First-principles data

a free-standing (-111) film of 3 cation layers cut from monoclinic (P21/c) HfO2, with 4 H2O taken up on each face per 44 Å² cell / HSE06 on r2SCAN+rVV10 geometries (remark: not checked against measurements; some molecules are loosely bound and turn easily; sensitive to the arrangement of H; the k-mesh can miss a band edge) / ionisation energy on the higher-vacuum-level side: 6.24 eV / ionisation energy on the lower-vacuum-level side: 6.20 eV / electron affinity χ on the side with the higher vacuum level: 0.73 eV / depth of the conduction band minimum below the lower of the two surface vacuum levels: 0.69 eV / calculated band gap (counting any surface states): 5.5 eV
Pca2_1 Hf₀.₅Zr₀.₅O₂ (001) slab in vacuum (6 cation layers), polar axis c, Hf and Zr in alternate planes, 1×2 cell, with 3 × (F⁻ added on the positive face and O replaced by F on the negative face) per 53 Å² cell / one-shot HSE06 on r2SCAN+rVV10 orbitals and geometries (remark: this method missed its lab check; it may have no barrier to the lower form; only metastable; the k-mesh can miss a band edge) / E_vac − E_VBM(bulk) at the positive polar surface: 8.43 eV / bulk-based ionization potential (IP) of the negative polar face: 8.58 eV